Simulation summary

a lone Cu adatom at a step of V(110) whose edge runs along a close-packed row was studied in transition-state theory on PBEsol (remark: the same calculation in r2SCAN+rVV10 missed its lab check on barriers), where its rate constant k(25 °C) per path for terrace hops equals 2.4e+08 s⁻¹, its rate constant k(100 °C) per path for terrace hops equals 1.4e+09 s⁻¹, its rate constant k(250 °C) per path for terrace hops equals 1.1e+10 s⁻¹ and its rate constant k(400 °C) per path for terrace hops equals 3.2e+10 s⁻¹.

a single Zr adatom at an A step (with a square microfacet) of Os(0001) was studied in transition-state theory on PBEsol with r2SCAN+rVV10's prefactor (remark: the same calculation in r2SCAN+rVV10 missed its lab check on barriers), where its rate constant k(25 °C) per path for terrace hops equals 800000 s⁻¹, its rate constant k(100 °C) per path for terrace hops equals 1.6e+07 s⁻¹, its rate constant k(250 °C) per path for terrace hops equals 5e+08 s⁻¹ and its rate constant k(400 °C) per path for terrace hops equals 3.4e+09 s⁻¹.

Within transition-state theory on r2SCAN+rVV10, an individual Nb adatom at the Au(111) B-step with triangular microfacets (remark: this method missed its lab check on barriers) is found to have a rate constant k(25 °C) per path for terrace hops of 5.4e+09 s⁻¹, a rate constant k(100 °C) per path for terrace hops of 1.8e+10 s⁻¹ and a rate constant k(250 °C) per path for terrace hops of 7.4e+10 s⁻¹.

Within transition-state theory on PBEsol with r2SCAN+rVV10's prefactor, an isolated Co adatom at the A step of stepped Re(0001) (square microfacet) (remark: the same calculation in r2SCAN+rVV10 missed its lab check on barriers; functionals disagree on its spin) is found to have a rate constant k(25 °C) per path for terrace hops of 380000 s⁻¹, a rate constant k(100 °C) per path for terrace hops of 9.3e+06 s⁻¹, a rate constant k(250 °C) per path for terrace hops of 3.6e+08 s⁻¹ and a rate constant k(400 °C) per path for terrace hops of 2.7e+09 s⁻¹.